Computed values

gaseous Pt(CO)3(NMe3), name: tricarbonyl(trimethylamine)platinum / ωB97X-D3(BJ) / net Hirshfeld charge on the Pt atom 0.13 e / net charge on each carbonyl ligand from Hirshfeld population analysis -0.08 e / net Hirshfeld charge on the coordinated trimethylamine 0.11 e
gaseous Pt(CO)3(PMe3)⁺, doublet, cation of: tricarbonyl(trimethylphosphine)platinum / ωB97X-D3(BJ) / net Hirshfeld charge on the Pt atom 0.22 e / lowest sum of C and O Hirshfeld charges within one carbonyl ligand 0.08 e / most positive Hirshfeld charge on a single CO ligand 0.12 e / net Hirshfeld charge on the coordinated trimethylphosphine 0.50 e / Hirshfeld Nα − Nβ for the Pt atom 0.38 / min. Hirshfeld spin pop., single carbonyl ligand 0.13